Computed values

HSEsol run on cubic Rb₂KInF₆ finished: theoretical minimum vertical band gap = 7.659 eV
DFT (PBEsol) run on PbCd₃Te₄ (space group R3m, no. 160) finished: theoretical minimum vertical band gap = 0.975 eV
r2SCAN meta-GGA run on CdZn₂Se₃ (space group P3m1, no. 156) finished: theoretical minimum vertical band gap = 1.328 eV
HSE06 hybrid DFT run on Mg2SnS3 (space group Immm) finished: theoretical minimum vertical band gap = 1.566 eV
HSE06@PBE run on Cs₃SbAsCl₉ (space group P3m1, no. 156) finished: theoretical minimum vertical band gap = 3.299 eV
HSE06@PBE run on GaAl₂BN₄ (space group Pmm2, no. 25), at 2 GPa finished: theoretical minimum vertical band gap = 3.652 eV
HSE06 hybrid DFT run on TaNbO5 (space group Immm), at 3 GPa finished: theoretical minimum vertical band gap = 3.439 eV
DFT-LDA run on Ga₃Al₃NP₅ (space group Pmm2, no. 25) finished: theoretical minimum vertical band gap = 1.109 eV